First-principles data

At the PBEsol on HSE06 geometries level, Sc_Hf in polar orthorhombic hafnium(IV) oxide [#29] (q = 0, S = 1/2, approximately C1 symmetry) (remark: a lower, rearranged state exists; the electron may be partly the host's own) shows a total spin population on the Hf atoms of -0.03 electrons, a total spin population on the O atoms of 1.04 electrons and a total spin population on the Sc atoms of -0.01 electrons.